According to HSE06-D3(BJ)//r²SCAN+rVV10 with a ωB97M-V cluster correction, the etch step (*Si)3Si• + CH3F(g) → (*Si)3SiF + CH3(g) (the dangling bond taking F from CH3F) on Si(111) covered by 1 ML F (one per top Si atom) (surface unit cell of 1.15 nm²) (remark: not checked against measurements) has an adsorption energy before reaction (negative if bound) of -0.25 eV, an energy of reaction between the separated reactants and the separated products of -0.85 eV, a reaction energy before product desorption, relative to the separated reactants of -0.95 eV and a desorption energy of the gaseous reaction product of 0.10 eV.
According to PBEsol, interstitial O in Cu2Al3 (P-3m1) (remark: not checked against measurements) has a ΔEf relative to the most stable O site (Cu-rich limit set by E_f = 0 for a native defect) of 0.78 eV, a ΔEf relative to the most stable O site (Al-rich limit set by E_f = 0 for a native defect) of 1.18 eV and an E_f − E_f,min for O sites at mid-range chemical potentials of 0.98 eV.
According to rev-vdW-DF2, the decomposition of surface-bound SiH₄ to surface-bound SiH₃ and H on Rh(111) with 7.0 coadsorbed Cl atoms per nm² (1.01 nm² surface supercell) has a Si-H bond length in the transition state (breaking bond) of 2.17 angstrom, a magnitude of the imaginary frequency at the transition state in the rigid-slab approximation of 256 cm-1, a total net Bader charge of the adsorbed species in the TS geometry of 0.85 e and a change in forward activation energy on including zero-point energy of -0.02 eV.
At the r2SCAN level, a Zn atom (bonded to 4 O; 2.93 Å from the defect) at an O vacancy (charge +2; the missing O was bonded to 3 Ga; nearest metals Ga at 2.3 Å, Ga at 2.6 Å, Ga at 2.8 Å, Ga at 2.8 Å and Zn at 2.9 Å) in amorphous phase of In-Ga-Zn-O with 1:3:2 cation stoichiometry (remark: not checked against measurements; a learned potential made the glass; without the cell's charged background, about 0.2 eV higher per unit of positive charge; with the core hole its sign may differ) shows a Zn 1s binding energy shift in the initial-state approximation, relative to the Zn mean in the pristine film of 0.09 eV and an initial-state Zn 1s core-level shift (CLS) from the same atom's binding energy in the pristine structure of 0.13 eV.
At the HSE06 level, tetragonal (P42/nmc) ZrO2 with Sn on 6.25% of the cation sites and uncompensated vacancies on 1.56% of the O sites (stress-free, one quasi-random Zr30Sn2O63 cell) (remark: not checked against measurements; the tetragonal cell is distorted, and is tetragonal only on average) shows a minimum pseudocubic lattice parameter of 5.084 angstrom, an intermediate pseudocubic lattice constant of 5.089 angstrom and a maximum pseudocubic lattice parameter of 5.229 angstrom.
At the LAK on r²SCAN geometries level, a Zn atom (bonded to 4 O; to 3 O without the defect; 2.51 Å from the defect) at interstitial H (charge -1; as a hydroxyl; nearest metals In at 2.5 Å, Zn at 2.5 Å, In at 2.9 Å, Zn at 3.0 Å and In at 3.2 Å) in amorphous phase of In-Ga-Zn-O with 2:2:1 cation stoichiometry (remark: such values missed their lab check; a learned potential made the glass; metals trap two of the electrons, and in HSE06 such forms are almost never as stable as charge +1; includes a lasting rearrangement of the glass) shows a zinc-67 quadrupolar coupling C_Q of -14.1 MHz.
At the PBEsol + Boltzmann transport level, Si-terminated fluorite CoSi2(100) roughened by 0.5 monolayer of its own atoms on random lattice sites (ensemble average over 2 supercells, each 113 Å² in surface area) (remark: the same calculation in r2SCAN missed its lab check on pure metals; the bare face reconstructs in this cell) shows a fraction of drift momentum lost in surface scattering, 1 - p (0 if specular) of 0.762 and a thickness-normalized surface resistivity contribution, Δρ·t per surface, thick film of 12.60 μΩ cm nm.
According to r²SCAN+rVV10, wurtzite ZnO containing 41.7 at.% calcium relative to total cations (unstressed, disorder represented by a single Zn₂₈Ca₂₀O₄₈ quasirandom cell) (remark: not checked against measurements) has a lattice parameter a of 3.512 angstrom and a unit-cell parameter c of 5.069 angstrom.
According to ωB97X-D3(BJ), the gas-phase O + AlH(CH₃)₂ abstraction product complex before dissociation into Al(CH₃)₂ and OH (triplet spin state) has a S − S(separated reactants) at 298 K and 1 bar of -96.1 J/(mol K), a length of the extra aluminum-oxygen bond connecting the two reaction partners of 1.72 angstrom, a MBO of the extra Al–O bond between the two reactants of 1.15, an overall charge on the first reactant's atoms by Hirshfeld (stockholder) partitioning of 0.42 e and a spin density summed over the first reactant's atoms of 1.91.
At the HSE06 (relaxed in HSE06) level, the N_O defect in a-In-Zn-O (In/Zn = 1/1) (O site with Zn–O bonds of 1.96 and 2.22 Å and In–O bonds of 2.09 and 2.14 Å before substitution) (remark: a learned potential made the glass; not checked against measurements, and a related check on crystals missed; one site in one model) shows an O vacancy filling energy relative to ½N₂ (q = 0 empty, q = -1 filled, EF at the CBM, negative if exothermic) of 1.12 eV and an O vacancy filling energy relative to ½N₂ (q = +2 empty, q = -1 filled, EF at the CBM, negative if exothermic) of 1.79 eV.
According to RPBE//rev-vdW-DF2, the reaction Ni(Me-amd)* → Ni* + Me-amd* on Ni(111) (Me-amd: N,N'-dimethylacetamidinate) has an activation energy from the adsorbed reactant of 0.33 eV.
According to B2GP-PLYP-D3(BJ)//ωB97X-D3(BJ), the gas-phase dissociation CF3NO → CF3 + NO (parent molecule: trifluoronitrosomethane) (remark: not checked against measurements) has a ΔE_diss(0 K) of 1.51 eV.
According to HSE06, Os on Si's site in α-quartz SiO2 (P3221) (net spin 1 μB at charge +1 and 0 μB at charge 0) (remark: the spin is unsure) has a trap level Et − Ev (0/+) of 3.15 eV and a trap depth Ec − Et (0/+) of 4.67 eV.
According to r2SCAN, an O atom (bonded to 1 In and 2 Ga; 2.96 Å from the defect) at interstitial H (charge -1; as a hydroxyl; nearest metals In at 2.5 Å, Ga at 2.5 Å, Ga at 2.6 Å, Zn at 2.6 Å and In at 3.1 Å) in low-density a-InGaZnO₄ model with ρ = 5.53 g·cm⁻³ (remark: not checked against measurements; a learned potential made the glass; metals trap two of the electrons, and in HSE06 such forms are almost never as stable as charge +1; includes a lasting rearrangement of the glass; without the cell's charged background, about 0.2 eV higher per unit of positive charge; with the core hole its sign may differ) has an O 1s binding energy shift in the initial-state approximation, relative to the O mean in the pristine film of 0.13 eV and an initial-state O 1s core-level shift (CLS) from the same atom's binding energy in the pristine structure of 0.38 eV.
According to ωB97M-V/SMD//B3LYP-D4 with no outer waters, Hf(HO₂)(OH)(H₂O)₅²⁺ (aq) (distorted dodecahedral, singlet, ligand bound by 1 O and 1 OH, protonated at coordinated O; ligand, in any protonation state: peroxide) has a Hf–O(ligand) Wiberg bond index of 0.60, a Wiberg bond order from Hf to the ligand's OH of 0.28, a Hf–OH Wiberg bond index of 0.90, a smallest WBI between Hf and a coordinated water molecule of 0.35 and a maximum Hf–OH₂ Wiberg bond index of 0.39.
According to r²SCAN+rVV10//rev-vdW-DF2, the splitting of the cyclic adsorbate CH₂CHCHCHCHCH into adsorbed C₆H₆ and one hydrogen adatom on the (110) face of tungsten (remark: not checked against measurements) has a ΔrE for separately adsorbed species of -0.91 eV.
According to PBEsol, polar orthorhombic (Pca21) Hf0.5Zr0.5O2 ((001) film at -1% biaxial strain, one quasi-random Hf16Zr16O64 cell) (remark: not checked against measurements) has a ⟨ε^S⟩, static relative permittivity of 23.3, a κ along the surface normal of the film (static, fixed strain) of 24.0, an ε∞ (mean) of 5.33, a static dielectric constant for E ∥ a (long axis), clamped cell of 20.5, a static dielectric tensor component ε22 at constant strain of 25.3 and a static dielectric constant along the polar c axis at fixed strain of 24.0.
According to optB88-vdW//rev-vdW-DF2, TaH3Cp adsorbed on Si-terminated TaSi2(10-12) (remark: the same calculation in rev-vdW-DF2 missed its lab check; the surface itself rearranges) has a formation energy w.r.t. Ta(s) + CH₄(g) + H₂(g) of 3.29 eV.
According to r²SCAN+rVV10, N₂O on a Si₀.₅Ge₀.₅(100) slab with Si-bound OH and Ge-bound H on each dimer, on alternating sides of the row (adsorbed without dissociation, 0.82/nm²) (remark: one random arrangement of the alloy; at best metastable, as a reacted form is lower in r2SCAN+rVV10) has a shortest hydrogen bond donated by surface O-H groups, H···O distance of 1.99 angstrom, a largest change in N-O bond length on adsorption of 0.005 angstrom and a maximum change in N–N bond length upon adsorption of -0.004 angstrom.
At the r²SCAN+rVV10 level, one indium atom on an unsupported 1T-SnS₂ monolayer with two sulfur vacancies, one on each side, at the closest possible distance (adsorbed state, relaxed) (remark: this method missed its lab check) shows a distance of the atom from the monolayer mid-plane of 2.97 angstrom.
According to HISS, a Si dangling bond (backed by two O and one Si) with added NH2 near the interface of SiO2 on Si(110) (distance from interface 1 into the amorphous SiO₂: 1.4 Å) (remark: one site in one model; shallow levels aren't counted; a lower structure may be missing) has a q for all EF within the Si band gap of 0.00 e.
At the ωB97X-D3(BJ) level, gaseous YCl2(NCO) (name: dichloro(isocyanato)yttrium) shows an Y–Cl distance (center to ligand) of 2.440 angstrom, a R_Y–N of 2.133 angstrom, a Cl-Y-Cl bond angle of 121 ° and a bond angle ∠(Cl–Y–N) of 119 °.
According to r²SCAN with spin–orbit coupling + Boltzmann transport with a constant mean free path, hexagonal PdNiSi (P-62m, #189) (at the r2SCAN equilibrium geometry) (remark: not checked against measurements) has a Δρ⊥/ρ0 (orbital, averaged over three axes, Bλ = 100 T·nm) of 1.3 %, a Δρ⊥/ρ0 (orbital, averaged over three axes, Bλ = 1000 T·nm) of 47 %, an orbital Δρ/ρ (B ∥ I, three-axis average, Bℓ = 100 T nm) of 0.41 % and an orbital Δρ/ρ (B ∥ I, three-axis average, Bℓ = 1000 T nm) of 11 %.
According to DD-PBE0 on HSE06 geometries, a nearest-neighbor C_{Si}–O_{N} pair in β-Si₃N₄ (charge -2, spin 1/2, on the N site with 3 Si at a mean 1.74 Å, about C1 symmetry, nucleus: Si with 4 N at 1.71 to 1.74 Å, 2.51 Å from the atom with the most spin) (remark: the isotropic part lacks core polarization) has an isotropic ²⁹Si hyperfine parameter A_iso of -63.2 MHz and an anisotropic ²⁹Si hyperfine constant b (A∥ = a + 2b) of -3.79 MHz.